Relaxed structures from a DFT study of Rh on Ge's site in Ge (Fd-3m)

They can include metastable forms and reference structures, such as a clean host or a free molecule. Learned potentials proposed many of the starting structures, and made any amorphous part.

A periodic cell (Ge255Rh, net moment 1 μB), relaxed in r2SCAN:
256
Lattice="-11.352 11.352 11.352 11.352 -11.352 11.352 11.352 11.352 -11.352" pbc="T T T"
Ge 8.513 8.518 -8.513
Ge 8.459 14.191 -8.459
Ge 7.095 7.096 -7.095
Ge 12.771 7.105 -7.099
Ge 9.926 9.943 -7.098
Ge 7.055 12.763 -7.056
Ge 8.518 5.679 -5.679
Ge 14.19 5.68 -5.678
Ge 5.675 8.515 -5.676
Ge 11.353 8.521 -5.679
Ge 8.507 11.351 -5.668
Ge 5.65 14.194 -5.651
Ge 12.771 4.259 -4.26
Ge 4.257 7.094 -4.258
Ge 9.933 7.099 -4.259
Ge 7.092 9.93 -4.251
Ge 7.09 15.61 -4.251
Ge 4.239 12.769 -4.24
Ge 8.515 2.837 -2.84
Ge 14.189 2.839 -2.84
Ge 5.683 5.679 -2.842
Ge 11.353 5.678 -2.84
Ge 2.838 8.512 -2.838
Ge 8.515 8.515 -2.835
Ge 5.672 11.351 -2.834
Ge 2.827 14.193 -2.827
Ge 8.512 14.189 -2.836
Ge 7.095 1.42 -1.42
Ge 18.448 1.416 -1.415
Ge 1.444 1.522 -1.445
Ge 4.262 4.258 -1.432
Ge 9.932 4.258 -1.42
Ge 15.609 4.253 -1.417
Ge 1.422 7.085 -1.423
Ge 7.097 7.094 -1.418
Ge 12.77 7.095 -1.419
Ge 4.254 9.93 -1.417
Ge 9.933 9.934 -1.418
Ge 1.413 12.768 -1.414
Ge 7.092 12.771 -1.417
Ge 4.253 15.612 -1.415
Ge 1.416 18.455 -1.416
Ge 2.823 0.031 -0.019
Ge 8.514 0.001 0.001
Ge 14.189 0.001 0
Ge 19.88 0.031 0.02
Rh -0.001 2.729 0
Ge 5.673 2.838 -0.003
Ge 11.351 2.837 0
Ge 17.03 2.838 0.004
Ge 2.812 5.641 -0.006
Ge 8.514 5.674 0.002
Ge 14.189 5.674 -0.001
Ge -0.001 8.5 0
Ge 5.666 8.503 -0.001
Ge 11.351 8.514 0
Ge 2.835 11.349 0.002
Ge 8.509 11.349 0
Ge -0.001 14.191 0
Ge 5.673 14.191 0.002
Ge 2.836 17.034 0.001
Ge -0.001 19.88 0
Ge 1.328 4.172 1.33
Ge 1.41 -1.389 1.411
Ge 7.095 -1.419 1.42
Ge 12.769 -1.418 1.418
Ge 18.45 -1.409 1.425
Ge 4.255 1.416 1.415
Ge 9.932 1.418 1.422
Ge 15.607 1.42 1.42
Ge -1.445 1.522 1.446
Ge 7.094 4.253 1.417
Ge 12.771 4.258 1.42
Ge 18.441 4.258 1.432
Ge -1.424 7.085 1.423
Ge 4.242 7.075 1.416
Ge 9.933 7.095 1.419
Ge 15.605 7.094 1.419
Ge 1.416 9.925 1.417
Ge 7.088 9.927 1.42
Ge -1.415 12.768 1.414
Ge 4.255 12.77 1.419
Ge 9.929 12.77 1.42
Ge 1.42 15.613 1.421
Ge -1.417 18.455 1.417
Ge 2.83 -2.82 2.831
Ge 8.514 -2.84 2.84
Ge 14.187 -2.837 2.837
Ge -0.02 0.031 2.824
Ge 5.676 0.001 2.838
Ge 11.352 -0.003 2.842
Ge 17.02 -0.001 2.844
Ge 2.808 2.828 2.809
Ge 8.513 2.839 2.84
Ge 14.187 2.837 2.84
Ge -0.007 5.641 2.814
Ge 5.672 5.671 2.835
Ge 11.35 5.678 2.84
Ge 17.02 5.679 2.842
Ge -2.839 8.512 2.839
Ge 2.834 8.503 2.834
Ge 8.511 8.512 2.837
Ge 0.002 11.349 2.836
Ge 5.672 11.349 2.838
Ge -2.828 14.193 2.827
Ge 2.841 14.19 2.842
Ge 0.001 17.034 2.837
Ge 4.238 4.256 4.239
Ge 1.415 7.075 4.243
Ge -4.24 12.769 4.24
Ge 7.095 -4.258 4.26
Ge 4.256 -1.416 4.257
Ge 9.932 -1.425 4.263
Ge 15.602 -1.422 4.26
Ge 1.414 1.416 4.256
Ge 7.094 1.418 4.258
Ge 12.768 1.419 4.26
Ge -1.432 4.258 4.263
Ge 9.932 4.259 4.26
Ge 15.603 4.258 4.262
Ge -4.259 7.094 4.258
Ge 7.092 7.094 4.257
Ge 12.77 7.099 4.26
Ge -1.417 9.93 4.255
Ge 4.254 9.927 4.255
Ge 9.931 9.933 4.256
Ge 1.419 12.77 4.256
Ge 7.094 12.77 4.257
Ge -1.416 15.612 4.254
Ge 4.263 15.612 4.263
Ge 8.517 -5.681 5.68
Ge 5.675 -2.839 5.676
Ge 11.353 -2.849 5.685
Ge 2.837 0 5.677
Ge 8.514 -0.003 5.679
Ge 14.185 0 5.68
Ge -0.004 2.838 5.674
Ge 5.665 2.835 5.666
Ge 11.35 2.839 5.679
Ge -2.842 5.679 5.684
Ge 2.834 5.671 5.673
Ge 8.513 5.68 5.678
Ge 14.185 5.679 5.679
Ge -5.676 8.515 5.676
Ge -0.002 8.503 5.667
Ge 5.675 8.513 5.676
Ge 11.35 8.521 5.679
Ge 2.837 11.349 5.673
Ge -2.834 11.351 5.673
Ge 8.514 11.352 5.675
Ge -5.651 14.194 5.651
Ge 0.001 14.191 5.674
Ge 5.686 14.187 5.687
Ge 7.112 -7.096 7.113
Ge 4.259 -4.258 7.096
Ge 9.935 -4.277 7.109
Ge 1.419 -1.419 7.096
Ge 7.097 -1.425 7.097
Ge 12.768 -1.422 7.097
Ge -1.42 1.42 7.096
Ge 4.257 1.418 7.095
Ge 9.932 1.418 7.097
Ge 1.417 4.253 7.094
Ge 7.088 4.26 7.089
Ge 12.767 4.26 7.099
Ge -7.096 7.096 7.095
Ge -1.419 7.094 7.098
Ge 4.256 7.094 7.093
Ge 9.932 7.105 7.1
Ge -4.251 9.93 7.093
Ge 1.419 9.927 7.089
Ge 7.095 9.936 7.096
Ge -7.056 12.763 7.056
Ge -1.417 12.771 7.093
Ge 4.256 12.77 7.095
Ge -4.252 15.61 7.09
Ge 8.543 -8.524 8.544
Ge 5.679 -5.681 8.518
Ge 11.358 -5.711 8.539
Ge 2.839 -2.84 8.515
Ge 8.517 -2.849 8.518
Ge 0 0.001 8.515
Ge 5.678 -0.003 8.515
Ge 11.349 -0.003 8.517
Ge 2.84 2.839 8.514
Ge 8.51 2.838 8.511
Ge -5.68 5.679 8.519
Ge 0.001 5.675 8.515
Ge 5.677 5.68 8.514
Ge 11.35 5.682 8.516
Ge -8.514 8.518 8.514
Ge -2.836 8.515 8.516
Ge 2.837 8.512 8.512
Ge 8.521 8.532 8.521
Ge -0.001 11.349 8.51
Ge -5.669 11.351 8.508
Ge 5.675 11.353 8.515
Ge -8.46 14.191 8.459
Ge 7.108 -4.277 9.936
Ge 4.263 -1.425 9.933
Ge 9.935 -1.427 9.936
Ge 1.422 1.418 9.933
Ge 7.096 1.418 9.933
Ge -1.421 4.258 9.933
Ge 4.259 4.259 9.933
Ge 9.93 4.261 9.931
Ge -4.26 7.099 9.933
Ge 1.418 7.095 9.933
Ge 7.099 7.105 9.932
Ge -7.099 9.943 9.927
Ge -1.419 9.934 9.934
Ge 4.256 9.933 9.932
Ge 9.941 9.963 9.942
Ge 1.419 12.77 9.93
Ge 10.022 -7.18 10.023
Ge 8.516 -0.003 11.35
Ge 8.538 -5.711 11.359
Ge 5.684 -2.849 11.354
Ge 2.842 -0.003 11.353
Ge -0.001 2.837 11.352
Ge 5.678 2.839 11.351
Ge -2.841 5.678 11.354
Ge 2.839 5.678 11.351
Ge 8.515 5.682 11.351
Ge -5.68 8.521 11.353
Ge -0.001 8.514 11.352
Ge 5.679 8.521 11.351
Ge 1.417 -1.418 12.77
Ge 7.097 -1.422 12.769
Ge 4.259 1.419 12.769
Ge -4.26 4.259 12.771
Ge 1.419 4.258 12.771
Ge 7.098 4.26 12.767
Ge -7.1 7.105 12.772
Ge -1.419 7.095 12.771
Ge 4.259 7.099 12.771
Ge 2.836 -2.837 14.188
Ge -0.001 0.001 14.19
Ge 5.679 -0.001 14.186
Ge -2.841 2.839 14.19
Ge 2.839 2.837 14.188
Ge -5.679 5.68 14.191
Ge -0.002 5.674 14.19
Ge 5.678 5.679 14.186
Ge 4.259 -1.422 15.603
Ge 1.419 1.42 15.608
Ge -1.418 4.253 15.61
Ge 4.261 4.258 15.603
Ge 1.418 7.094 15.606
Ge 2.844 -0.001 17.021
Ge 0.003 2.838 17.031
Ge 2.841 5.679 17.02
Ge -1.416 1.416 18.449
Ge 1.431 4.258 18.442
Ge 1.424 -1.409 18.451
Ge 0.019 0.031 19.88

A periodic cell (Ge255Rh, charge -1), relaxed in r2SCAN:
256
Lattice="-11.352 11.352 11.352 11.352 -11.352 11.352 11.352 11.352 -11.352" pbc="T T T"
Ge 12.773 9.925 -9.909
Ge 8.51 8.5 -8.501
Ge 11.352 11.226 -8.388
Ge 12.772 7.085 -7.085
Ge 7.111 12.767 -7.1
Ge 9.919 9.848 -7.01
Ge 8.511 5.667 -5.667
Ge 14.194 5.669 -5.671
Ge 5.676 8.512 -5.674
Ge 8.51 11.339 -5.662
Ge 5.687 14.187 -5.678
Ge 11.354 8.458 -5.62
Ge 7.085 4.253 -4.252
Ge 4.262 12.773 -4.259
Ge 12.777 4.25 -4.249
Ge 9.931 7.057 -4.218
Ge 7.091 9.929 -4.246
Ge 12.772 9.924 -4.247
Ge 8.505 2.834 -2.833
Ge 14.204 2.835 -2.834
Ge 5.667 5.673 -2.834
Ge 11.356 5.651 -2.813
Ge 2.842 8.527 -2.842
Ge 8.511 8.505 -2.828
Ge 11.351 11.349 -2.835
Ge 5.676 11.354 -2.832
Ge 2.839 14.191 -2.84
Ge 7.077 1.423 -1.415
Ge 18.516 1.438 -1.4
Ge 9.927 4.245 -1.407
Ge 4.23 4.263 -1.425
Ge 15.628 4.253 -1.415
Ge 7.086 7.091 -1.415
Ge 12.777 7.087 -1.411
Ge 4.257 9.938 -1.418
Ge 9.933 9.928 -1.415
Ge 1.419 12.771 -1.419
Ge 7.098 12.773 -1.418
Ge 4.256 15.61 -1.419
Ge 2.769 0.048 0
Ge 8.505 0.005 -0.004
Ge 14.204 0.004 -0.002
Ge 5.646 2.838 0
Ge 11.354 2.838 0
Ge 17.06 2.838 0
Ge 2.769 5.628 0.001
Ge 8.505 5.671 0.005
Ge 14.204 5.672 0.003
Ge 5.655 8.499 0.003
Ge 11.354 8.508 0.003
Ge 8.509 11.345 0.001
Ge 2.835 11.352 0.003
Ge 5.676 14.19 0
Ge 2.835 17.028 -0.003
Ge 0 19.872 0.008
Ge 19.925 0.023 0.054
Ge 1.262 4.11 1.272
Ge 7.086 -1.414 1.415
Ge 12.777 -1.411 1.412
Ge 18.463 -1.414 1.423
Ge 4.23 1.413 1.425
Ge 9.927 1.431 1.408
Ge 15.628 1.423 1.415
Ge 7.077 4.253 1.416
Ge 12.778 4.259 1.422
Ge 4.217 7.068 1.405
Ge 9.93 7.091 1.42
Ge 1.413 9.93 1.417
Ge 7.084 9.923 1.418
Ge -1.42 12.77 1.425
Ge 4.256 12.77 1.419
Ge 9.932 12.765 1.42
Ge 1.419 15.609 1.42
Ge -1.418 18.446 1.422
Ge 4.257 18.442 1.418
Ge -1.234 1.326 1.512
Ge 8.511 -2.829 2.829
Ge 14.194 -2.834 2.831
Ge 5.667 0.003 2.835
Ge 11.356 0.025 2.813
Ge 17.037 -0.003 2.841
Ge -2.779 2.784 2.815
Ge 2.769 2.839 2.79
Ge 8.505 2.842 2.833
Ge 14.204 2.841 2.834
Ge -0.011 5.627 2.789
Ge 5.651 5.67 2.832
Ge 11.353 5.68 2.843
Ge -2.834 8.512 2.834
Ge 2.83 8.505 2.834
Ge 8.508 8.509 2.839
Ge 5.674 11.349 2.838
Ge 11.354 11.347 2.839
Ge 0.002 11.351 2.843
Ge -2.843 14.189 2.845
Ge 2.839 14.189 2.84
Ge -0.001 17.025 2.842
Ge 2.842 19.853 2.842
Ge 12.772 -4.248 4.248
Ge 9.931 -1.38 4.219
Ge 12.777 1.426 4.25
Ge 4.217 4.243 4.23
Ge 15.631 4.259 4.248
Ge 1.408 7.064 4.226
Ge 4.255 -1.42 4.259
Ge 15.612 -1.418 4.256
Ge 1.421 1.396 4.265
Ge 7.085 1.423 4.253
Ge -1.425 4.247 4.25
Ge 9.93 4.258 4.253
Ge -4.25 7.094 4.256
Ge 7.081 7.089 4.252
Ge 12.774 7.104 4.266
Ge -1.422 9.932 4.259
Ge 4.253 9.927 4.255
Ge 9.93 9.932 4.258
Ge -4.268 12.772 4.268
Ge 1.424 12.77 4.263
Ge 7.096 12.768 4.257
Ge -1.419 15.606 4.262
Ge 4.262 15.607 4.259
Ge -4.261 18.436 4.262
Ge 11.354 -2.782 5.621
Ge 8.51 -5.663 5.663
Ge 5.676 -2.836 5.675
Ge 2.842 -0.004 5.689
Ge 8.511 0.01 5.667
Ge 14.194 0.007 5.672
Ge 0 2.831 5.67
Ge 5.655 2.84 5.661
Ge 11.354 2.841 5.671
Ge -2.834 5.672 5.674
Ge 2.83 5.671 5.668
Ge 8.508 5.677 5.672
Ge 14.2 5.676 5.67
Ge -5.676 8.513 5.675
Ge -0.001 8.498 5.661
Ge 5.676 8.515 5.678
Ge 11.351 8.53 5.692
Ge -2.844 11.352 5.681
Ge 2.848 11.352 5.683
Ge 8.518 11.356 5.678
Ge 0.002 14.187 5.682
Ge 5.687 14.193 5.679
Ge 9.919 -4.172 7.011
Ge 7.111 -7.091 7.1
Ge 12.773 -7.072 7.088
Ge 4.261 -4.258 7.097
Ge 15.607 -4.255 7.094
Ge 7.091 -1.408 7.091
Ge 12.772 -1.409 7.086
Ge -1.418 1.417 7.096
Ge 4.257 1.42 7.1
Ge 9.933 1.422 7.09
Ge -4.256 4.26 7.096
Ge 1.413 4.255 7.092
Ge 7.084 4.256 7.085
Ge 12.776 4.258 7.089
Ge -7.099 7.101 7.097
Ge -1.422 7.096 7.094
Ge 4.253 7.093 7.089
Ge 9.93 7.096 7.094
Ge -4.271 9.939 7.101
Ge 1.422 9.924 7.087
Ge 7.102 9.934 7.097
Ge -1.422 12.77 7.099
Ge 4.279 12.769 7.105
Ge 11.352 -5.55 8.389
Ge 8.573 -8.46 8.537
Ge 5.685 -5.673 8.512
Ge 2.842 -2.842 8.521
Ge 8.51 -2.824 8.502
Ge 5.676 0.006 8.517
Ge 11.351 0.003 8.511
Ge -2.836 2.84 8.514
Ge 2.835 2.841 8.514
Ge 8.509 2.839 8.507
Ge -5.678 5.679 8.514
Ge 0.002 5.681 8.513
Ge 5.673 5.676 8.511
Ge 11.354 5.677 8.51
Ge -2.844 8.519 8.514
Ge 2.848 8.52 8.514
Ge 8.518 8.516 8.519
Ge 0.001 11.348 8.51
Ge -5.701 11.358 8.52
Ge 5.719 11.37 8.533
Ge 14.121 -8.514 8.563
Ge 10.118 -7.001 9.84
Ge 7.111 -4.262 9.929
Ge 12.773 -4.249 9.91
Ge 4.262 -1.421 9.936
Ge 9.934 -1.418 9.931
Ge 1.419 1.419 9.933
Ge 7.098 1.42 9.935
Ge -1.42 4.263 9.933
Ge 4.256 4.257 9.933
Ge 9.932 4.258 9.928
Ge -4.268 7.105 9.934
Ge 1.424 7.101 9.932
Ge 7.095 7.095 9.931
Ge 12.765 7.098 9.936
Ge -1.422 9.937 9.933
Ge 4.279 9.943 9.931
Ge 9.927 9.94 9.943
Ge -7.135 9.96 9.947
Ge 1.426 12.769 9.931
Ge 12.614 -9.786 10.08
Ge 8.573 -5.698 11.299
Ge 5.687 -2.841 11.349
Ge 11.352 -2.844 11.345
Ge -5.697 8.53 11.35
Ge 0.002 8.52 11.349
Rh 11.091 -8.514 11.352
Ge 2.839 -0.002 11.353
Ge 8.516 0 11.354
Ge -0.003 2.838 11.352
Ge 5.676 2.838 11.352
Ge 11.349 2.838 11.352
Ge -2.843 5.683 11.351
Ge 2.839 5.678 11.351
Ge 8.516 5.676 11.351
Ge 5.687 8.517 11.355
Ge 7.164 -7.114 12.752
Ge 4.279 -4.267 12.773
Ge 9.927 -4.264 12.761
Ge 1.424 -1.425 12.773
Ge 7.095 -1.419 12.774
Ge 4.256 1.419 12.772
Ge -4.254 4.255 12.77
Ge 1.419 4.258 12.771
Ge 7.098 4.256 12.769
Ge -1.419 7.1 12.768
Ge 4.262 7.097 12.769
Ge 5.719 -5.694 14.172
Ge 2.848 -2.844 14.19
Ge 5.673 0 14.194
Ge -2.836 2.837 14.19
Ge 2.835 2.835 14.191
Ge -5.676 5.674 14.185
Ge -0.001 5.68 14.187
Ge 5.676 5.67 14.188
Ge 4.253 -1.417 15.616
Ge 1.413 1.421 15.613
Ge -1.418 4.26 15.609
Ge 4.257 4.256 15.604
Ge -4.261 7.099 15.598
Ge 2.83 0.005 17.037
Ge 0 2.845 17.034
Ge 5.655 2.836 17.044
Ge 2.842 5.68 17.016
Ge 1.408 -1.388 18.478
Ge -1.425 1.429 18.455
Ge 4.217 1.433 18.474
Ge 2.83 -2.829 19.871
Ge -0.011 0.049 19.916
